crystal & symmetry & theory & ρ$_{calc}$ [g/cc] & decomposition energy ΔE$_d$ (compound minus competing phases) [meV atom⁻¹] & energy of cohesion [eV per atom] \\
\hline
Ni$_2$TeS$_2$ & Pmn2$_1$, orthorhombic & r²SCAN+rVV10 & 5.24 & 148 & 3.97 \\